Calculated properties

Task: estimate the r2SCAN+U result for NaUVO5 (C2/c).
Answer: number of 2p electrons per oxygen atom in filled states 4.7 and band center ε_2p − E_VBM of occupied O states -4.37 eV

Task: estimate the r2SCAN result for Sr2RhCu3Sb4 (P-4m2, No. 115).
Answer: unscreened free-electron (Drude) plasma energy 3.84 eV, smallest eigenvalue of the unscreened plasma frequency tensor 2.24 eV, lowest plasmon frequency 13.49 eV, localised surface plasmon Q factor (−ε_1/ε_2) for 633 nm light 0.45, fraction of incident sunlight absorbed by an opaque specimen 41 % and visible light transmittance of a 10 nm film 48 %

Q: What does r2SCAN give for Sc5TiP6 (C2/m)?
A: The plasma frequency is 3.41 eV, the rms Fermi velocity ⟨v_F²⟩^(1/2) is 6.28 ×10⁵ m/s, the resistivity–mean free path product (ρλ) is 27.0 ×10⁻¹⁶ Ω m², the min. plasma freq. is 3.30 eV, the max. plasma freq. is 3.53 eV and the product of bulk resistivity and mean free path (ρ_0λ) along the optimal axis is 25.2 ×10⁻¹⁶ Ω m².

Task: estimate the r2SCAN result for ordered Ta0.75Nb0.25Mo (P4/mmm, No. 123).
Answer: N(E_F) with SOC 0.55 per eV per atom

Task: estimate the r2SCAN+rVV10 result for HfP2S6 (Fdd2, No. 43).
Answer: c-axis hole effective mass 1.6 m_0, a-axis hole effective mass 2.4 m_0 and hole effective mass along b 3.3 m_0

Q: What does r2SCAN+U give for RaCuFeF7 (C2, No. 5)?
A: The total magnetic moment per atom is 0.0 μB per atom.

Q: What does r2SCAN give for Ti4Ni2P3 (Amm2, No. 38)?
A: The reflectance at 450 nm is 48 %, the reflectance at 550 nm is 50 %, the reflectance at 633 nm is 51 % and the reflectance at 650 nm is 52 %.

Q: What does r2SCAN give for Na2PdSe2 (Cmc21, No. 36)?
A: The energy separation between the two highest valence bands is 0.03 eV.